Computed values

rhombohedral BaCaO₂ [No. 166]; DFT-r2SCAN; electron effective mass in the lightest direction: 0.51 m0; largest principal value of the conduction-band effective mass tensor: 0.64 m0; conduction-band density of states effective mass: 1.28 m0; splitting between the lowest and next conduction bands at the conduction band minimum: 3.90 eV; minimum energy separation to the next conduction band for states near the CBM: 3.73 eV; minimum eigenvalue of the hole effective-mass tensor: 1.72 m0
tetragonal MgFe₂P₂ [No. 139]; DFT-r2SCAN; max. atomic moment: 0.95 Bohr magnetons; saturation magnetic polarisation J_s: 0.00 T; unsigned degree of spin polarisation at E_F: 0.0 %; energy by which FM order is favored over the best competing order: -6 meV per magnetic atom
tetragonal HfOS [No. 129]; r2SCAN+rVV10; mean atomic volume: 13.4 Å3/atom
trigonal In₂HfS₅ [No. 164]; DFT-HSE06; calculated band-gap energy: 1.39 eV
YAlH6 [R-3m]; DFT-HSE06; calculated band-gap energy: 3.09 eV
orthorhombic Sr₂HgAs₂ [No. 36]; r2SCAN+rVV10; mean atomic volume: 28.4 Å3/atom
HoCuAsF [P4/nmm]; DFT-r2SCAN; density ρ: 8.78 g/cc; energy relative to competing phases: 49 meV atom⁻¹; total density of states (TDOS) at E_F: 0.01 per eV per atom
Ca2ScSbO6 [P21/c]; DFT-r2SCAN (remark: without LO-TO splitting); highest-frequency Γ mode without LO–TO splitting: 750 1/cm